Computed values

When KRbF4 in Cmmm, No. 65 is calculated with PBEsol+D3 (remark: doubtful: the average over energy may be far from the value at the Fermi level itself, and can even change the other way), the electronic density of states near the Fermi level (within about 0.4 eV) is 0.892 states/eV per atom.
When Sc4AuCu3 in P4/mmm is calculated with DFT-HSE06, the electronic density of states near the Fermi level (within about 0.2 eV) is 0.560 states/eV per atom.
When anti-CdCl2-type diyttrium carbide is calculated with DFT-HSE06, the electronic density of states near the Fermi level (within about 0.2 eV) is 0.567 states/eV per atom and the ⟨vF⟩ is 2.235 10⁵ m/s.
When Al2Se5 in C2/m, No. 12 (uniaxially strained by -1% along [010]) is calculated with HSE06+D3(BJ) (remark: doubtful: the k-points may have missed a band edge, or a crossing of bands), the theoretical direct gap Eg,dir is 2.444 eV.
When ScInS2 in P63/mmc is calculated with N12, the wavenumber of the lowest-lying optical phonon at the Brillouin zone centre (negative if imaginary) is 32.23 cm-1, the mean clamped-ion dielectric constant is 11.03 and the direction-averaged n(0) is 3.322.
When ZrNb2CN2 in I4mm is calculated with DFT-r2SCAN, the ρλ product along [001] is 110.9 10⁻¹⁶ Ω m².
We ran DFT-PBEsol on Sr2IrGaN in P4/mmm (remark: without LO-TO splitting) and found that its highest optical phonon frequency at Γ is 820 cm-1.
When Na8SeS3 in Pm-3m, No. 221 is calculated with DFT-HSE06, the theoretical E_gap is 3.40 eV.
We ran RPA@r2SCAN on GaAs (gallium arsenide) in P6_3/mmc, No. 194 and found that its E_f is 0.00 eV per atom. In the lab, GaAs (zincblende, F-43m) shows a formation enthalpy of -74.1 kJ/mol (298.15 K).
We ran N12-SX on ω-Zr in P6/mmm and found that its electronic density of states near the Fermi level (within about 0.2 eV) is 0.606 states/eV per atom and its ⟨vF⟩ is 3.704 10⁵ m/s.
We ran DFT-r2SCAN on CsKRb2Li4Te4 in I4mm, No. 107 and found that its atomic volume is 32.8 Å³/atom.
We ran DFT-r2SCAN on ScIrCo4 in F-43m, No. 216 and found that its wavenumber of the lowest-lying optical phonon at the Brillouin zone centre (negative if imaginary) is 106.9 cm-1.
We ran DFT-PBEsol on BaCaSbF in P4/nmm, No. 129 and found that its K0 is 35 GPa.
We ran DFT-HSE06 on Ba3InO in Pm-3m (remark: without LO-TO splitting) and found that its highest optical phonon frequency at Γ is 150 cm-1.
We ran DFT-HSE06 on CdSnSe2 in P4/mmm, No. 123 and found that its electronic density of states near the Fermi level (within about 0.2 eV) is 0.140 states/eV per atom.
When LuCoC2 in Amm2, No. 38 ([001], [010] shear strain component = +2.25%) is calculated with PET-OMat-S (machine-learned potential), the wavenumber of the lowest-lying optical phonon at the Brillouin zone centre (negative if imaginary) is 170.6 cm-1.